First-principles data

Formula  Symmetry  System  Method  Remark  Ionization energy [eV]
ordered Cs₀.₂Rb₀.₈I  R3̄m  (112̄0) face, d_slab = 10.4 Å  PBEsol  -  5.30
W₂S₂SeTe  Cm  2D form, number of layers: 2  r²SCAN+D3(BJ)  doubtful  5.90
Ag3AsS4  I-42m  (100) surface, 11.3 Å film  optPBE-vdW  -  6.13
ordered Cs₀.₆Rb₀.₄I  C2/m  (100) face, d_slab = 15.3 Å  HISS  -  5.84
lithium gallium oxide LiGaO₂  I4̄2d  (110) face, d_slab = 4.7 Å  PBEsol  -  5.92
MgZrN2  I41/amd  (110) surface, 4.7 Å film  HSE06  -  4.07
TiMnO4  P2/c  (001) surface, 7.3 Å film  r²SCAN+rVV10  not the ground state  6.83
Mo2SSe2Te  Cm  sheet, 4 layers  rVV10  doubtful  4.73
HfTiS2Se2  Pm  sheet, 3 layers  r²SCAN  -  5.79
indium titanium fluoride In₂TiF₆  C2/m  (010) face, d_slab = 11.3 Å  PBEsol  -  6.13
LaAt₃  -  2D form  PBEsol  -  5.38
CuSnSbSe₃  P2₁/m  (010) face, d_slab = 6.0 Å  HSE06  -  5.29